Calculated properties

clean m-HfO2(001), surface Hf atom (bonded to 6 O, and to Cl of the adsorbate; 1.0 Å below the adsorbate-free surface's top heavy atom) beside reacted TaCl5 (split into Cl4Ta (on Hf and O) and Cl (on Hf)), adsorbate coverage of 0.95 per nm²; PBEsol ΔSCF on r2SCAN+rVV10 geometries (remark: its lab check passed, but had no case like this; the surface is metastable, as it has a lower form; its calibration, in a metal, may not carry over; other products may be lower; less sure for a transition metal in a compound); core-level Hf 4f7/2 binding energy (from the vacuum level of the adsorbate-free surface, calibrated to one measured line): 22.06 eV